{"compound": "initially bare Al(110), after adsorbing 6.7 F per nm²", "system": "reaction 1/2 F2(g) → F(surface), 0.90 nm² cell", "method": "rev-vdW-DF2//r2SCAN+rVV10", "remark": "r2SCAN+rVV10 missed its lab check; a rebuilt layer, which a real surface needn't reach", "average reaction energy from zero to this coverage [eV]": -4.56, "mean energy change of the reaction on going from 4.4 nm⁻² to this coverage [eV]": -4.65}
{"compound": "initially bare m-HfO2(-111) after adsorption of 0.8 HBr/nm²", "system": "reaction HBr(g) → HBr(surface, split or whole), periodic surface cell, 1.31 nm² in area", "method": "r2SCAN+rVV10", "remark": "not checked against measurements", "average reaction energy from zero to this coverage [eV]": -2.31}
{"compound": "bare buckled-dimer Ge(100), p(2×2) cell, following nitrogen adsorption to 9.4 × 10¹⁴ cm⁻²", "system": "reaction N(g) → N(surface), periodic surface cell, 1.28 nm² in area", "method": "HSE06//r2SCAN+rVV10", "remark": "r2SCAN+rVV10 missed its lab check on metals; a rebuilt layer, which a real surface needn't reach", "average reaction energy from zero to this coverage [eV]": -4.64}
{"compound": "originally adsorbate-free amorphous InGaZnO4 following oxygen-to-fluorine exchange (0.9 O removed per nm², 2 F added per O removed)", "system": "reaction O(surface) + 2 HF(g) → 2 F(surface) + H2O(g), periodic surface cell, 1.16 nm² in area", "method": "r2SCAN+rVV10", "remark": "not checked against measurements; one patch of a glass that a learned potential made", "average reaction energy from zero to this coverage [eV]": -2.19}